Computed values

Calculations on ScZrCo2Al (space group Imm2) with r2SCAN meta-GGA yield a magnetic moment per atom of 0.00 μB/atom. Calculations on Fe$_2$CeSi$_2$ (space group I4/mmm) with r2SCAN meta-GGA yield a magnetic moment per atom of 1.19 μB/atom. Calculations on NiCo$_2$Mn$_3$P$_6$O$_{24}$ (space group P1) with r2SCAN+U yield a magnetic moment per atom of 0.19 μB/atom. Calculations on In$_2$Mn$_3$Sb$_3$O$_{14}$ (space group C2/m) with r2SCAN+U yield a magnetic moment per atom of 0.18 μB/atom. Calculations on rhombohedral CuNi$_{2}$SbO$_{6}$ (space group R3) with r2SCAN+U yield a magnetic moment per atom of 0.00 μB/atom. Calculations on Co$_5$Cr$_3$ (space group Cmmm) with r2SCAN meta-GGA yield a magnetic moment per atom of 0.57 μB/atom. With r2SCAN meta-GGA, we obtain for ZrPu$_3$Ca$_4$N$_8$ (space group R$\bar{3}$m) a magnetic moment per atom of 0.75 μB/atom. Calculations on PtNi$_4$W (space group F$\bar{4}$3m) with r2SCAN meta-GGA yield a magnetic moment per atom of 0.19 μB/atom. Calculations on GaGd$_4$SbS$_9$ (space group Aea2) with r2SCAN meta-GGA yield a magnetic moment per atom of 0.00 μB/atom. With r2SCAN+U, we obtain for CoLaBaO$_4$ (space group Cm) a magnetic moment per atom of 0.29 μB/atom. Calculations on Mn$_2$Cr (space group P$\bar{3}$m1) with r2SCAN meta-GGA yield a magnetic moment per atom of 0.00 μB/atom. With r2SCAN+rVV10, we obtain for CdCuCl$_4$ (space group C2/c) a magnetic moment per atom of 0.00 μB/atom. With r2SCAN meta-GGA, we obtain for Al$_4$Mn$_2$Sc (space group I4/mmm) a magnetic moment per atom of 0.00 μB/atom. Calculations on Cr3Ru (space group P4/mmm) with r2SCAN meta-GGA yield a magnetic moment per atom of 0.49 μB/atom. Calculations on Rh$_4$Ni$_5$Fe$_2$ (space group C2/m) with r2SCAN meta-GGA yield a magnetic moment per atom of 1.22 μB/atom. Calculations on Sn$_6$Mn$_6$Mg (space group P6/mmm) with r2SCAN meta-GGA yield a magnetic moment per atom of 0.00 μB/atom. Calculations on SrCo2(AsO4)2 (space group R-3) with r2SCAN+U yield a magnetic moment per atom of 0.46 μB/atom. With r2SCAN meta-GGA, we obtain for CoSc$_4$Se (space group Pnma) a magnetic moment per atom of 0.00 μB/atom. With r2SCAN meta-GGA, we obtain for Sr$_3$O$_6$P (space group Cmc2$_1$) a magnetic moment per atom of 0.00 μB/atom. Calculations on Pt$_6$Co$_2$Fe (space group Fmmm) with r2SCAN meta-GGA yield a magnetic moment per atom of 1.03 μB/atom. Calculations on CeLiOS (space group P4/nmm) with r2SCAN meta-GGA yield a magnetic moment per atom of 0.00 μB/atom. Calculations on NpFeZn$_2$O$_6$ (space group P$\bar{1}$) with r2SCAN+U yield a magnetic moment per atom of 0.50 μB/atom. With r2SCAN meta-GGA, we obtain for Pd$_2$BaF$_8$ (space group C2/m) a magnetic moment per atom of 0.00 μB/atom. With r2SCAN meta-GGA, we obtain for CdPd$_2$Gd (space group P6$_3$/mmc) a magnetic moment per atom of 1.81 μB/atom. Calculations on PuSe (space group R-3m) with r2SCAN meta-GGA yield a magnetic moment per atom of 0.00 μB/atom. With r2SCAN+U, we obtain for tetragonal cerium bismuth oxide (Ce$_{3}$BiO$_{4}$) (space group P4/mmm) a magnetic moment per atom of 0.27 μB/atom. With r2SCAN meta-GGA, we obtain for GdYO$_4$H$_2$ (space group Pm) a magnetic moment per atom of 0.00 μB/atom. Calculations on In$_3$CoLa$_4$ (space group P4/mmm) with r2SCAN meta-GGA yield a magnetic moment per atom of 0.07 μB/atom. Calculations on Al$_3$AcEuO$_7$ (space group P2$_1$) with r2SCAN meta-GGA yield a magnetic moment per atom of 0.58 μB/atom. Calculations on NbSr$_2$BaO$_5$ (space group Immm) with r2SCAN meta-GGA yield a magnetic moment per atom of 0.00 μB/atom. Calculations on Mo$_3$VSe$_8$ (space group P$\bar{6}$m2) with r2SCAN+rVV10 yield a magnetic moment per atom of 0.08 μB/atom. With r2SCAN+rVV10, we obtain for MnEuBaS$_3$ (space group Cmcm) a magnetic moment per atom of 0.33 μB/atom.